HSE06@PBE gives BaO6SnSrZr (Pmmm, no. 47) a calculated energy gap of 5.41 eV.
LDA gives the (1 0 0) MoN3Nb2 surface (Cmcm, no. 63) (8.8-Å-thick slab) a specific surface energy of 2.93 J m⁻².